When a sheet of Sn3Ge5S4Se4 (Pm) (2 layers thick) is calculated with r2SCAN+rVV10 (remark: doubtful), the ionization potential is 4.99 eV.
When the (010) ZnAsS surface (Pnma) (3.7 Å thick film) is calculated with LDA, the ionization potential is 5.15 eV.
When the (110) TiSnS4 surface (Imma) (10.2 Å thick film) is calculated with LDA, the ionization potential is 6.15 eV.
We ran vdW-DF-cx on the (11-20) surface of SnGeSi (P3m1) (4.2 Å film, hydrogen-capped) and found that its ionization potential is 4.92 eV.